{"compound": "ordered Mg0.75Zn0.25S", "space_group": "No. 215", "method": "r²SCAN+rVV10", "K0 [GPa]": 65}
{"compound": "TaCuAl", "space_group": "Amm2", "system": "(120) surface", "method": "r²SCAN", "surface energy [J m⁻²]": 2.5}
{"compound": "TiMo3Mn2B4", "space_group": "Amm2", "method": "PBEsol+DMFT at 600 K with a fixed double counting", "magnetic-ion PDOS normalized to the total DOS at the poorer DMFT gap edge (0 when the gap is absent or determined by a wide band) [%]": 0.00}
{"compound": "Ba4Mn3O10", "space_group": "Cmce", "method": "r²SCAN+U", "density [g/cm^3]": 6.08, "ΔE vs. competing phases [meV atom⁻¹]": -10}
{"compound": "Cu2CdGeTe2S2", "space_group": "C2", "method": "HSE06, with r²SCAN's spin-orbit correction", "calculated cell absorber Eg [eV]": 1.07}
{"compound": "Li3FeSi2O7(001) surface", "space_group": "No. 4", "method": "r²SCAN", "surface energy [J m⁻²]": 0.8}
{"compound": "Ag2CdGeTe4", "space_group": "I-4", "method": "HSE", "calculated energy band gap [eV]": 0.8}
{"compound": "ZnMn11O16", "space_group": "No. 21", "method": "r²SCAN+U", "volume per atom [Å^3/atom]": 11}
{"compound": "chalcopyrite copper aluminum ditelluride", "method": "r²SCAN", "formation enthalpy [eV per atom]": -0.4}
{"compound": "ZnAsP", "space_group": "I212121", "method": "HSE", "calculated energy band gap [eV]": 1.3}
{"compound": "Sc2CuSi2", "space_group": "No. 127", "method": "r²SCAN", "modulus of rigidity [GPa]": 76, "elastic modulus (E) [GPa]": 184}
{"compound": "ordered AlSb0.5P0.5", "space_group": "No. 122", "method": "diffusion Monte Carlo on cohesion (with LDA's fixed nodes, against r²SCAN+rVV10)", "ΔE_coh (DMC − DFT) [eV per atom]": -0.16}